Simulation summary

formula  symmetry  system  method  maximum PM-phase persistent d-shell moment [μ_B]  largest equal-time local magnetic moment of any d shell [μ_B]
tetragonal Pt3Al  P4/mbm  chromium dopant on a platinum site (Cr_Pt) (site 1 of 3), 1 in 24  PBEsol+DMFT  3.786  3.962